Within revTPSS, In4As3P (space group P-43m) (remark: doubtful: it includes the strain energy of another functional's geometry) is found to have an energy of mixing from InP and InAs in the F-43m structure of 4.123 meV/atom. ordered InAs0.5P0.5 (space group P-4m2, #115) was studied in r2SCANh (remark: doubtful: it includes the strain energy of another functional's geometry), where its energy of mixing from InP and InAs in the F-43m structure equals 5.895 meV/atom.